| crystal | symmetry | theory | result | experiment |
|---|---|---|---|---|
| Sr3Au2In | P4/mmm | DFT (r2SCAN) | principal EFG component V_zz at the Au site -1.59 ×10²¹ V/m²; electric field gradient asymmetry η at the gold nucleus 0.00; absolute value of eQV_zz/h at the gold nucleus 21.0 MHz; maximum gold nuclear quadrupole resonance (NQR) frequency 10.5 MHz | - |
| monoclinic Sc8Ni2Au | C2/m, #12 | DFT (r2SCAN) | absolute value of eQV_zz/h at the gold nucleus 298 MHz; maximum gold nuclear quadrupole resonance (NQR) frequency 158 MHz | - |
| α-V2O5 | Pmmn | optB88-vdW | enthalpy of formation -2.49 eV per atom | formation enthalpy -370.6 kcal/mol (298.15 K) |
| platinum(111)/α-silicon nitride-type silicon nitride (10−10) interface | - | r²SCAN+rVV10 with HSE06 band edges | Schottky barrier Φ_n 4.70 eV | - |